First-principles data

| compound | symmetry | case | theory | remark | quadrupolar coupling constant of ⁹¹Zr [MHz] |
|---|---|---|---|---|---|
| monoclinic ZrO2 | P21/c | Nb on Zr's site next to a vacancy of O, charge -2, spin 1/2, on the O site with 4 Zr at a mean 2.21 Å, about C1 symmetry, nucleus: Zr with 7 O at 2.05 to 2.28 Å, 3.47 Å from the atom with the most spin | DD-PBE0 on HSE06 geometries | not checked against measurements | -17.5 |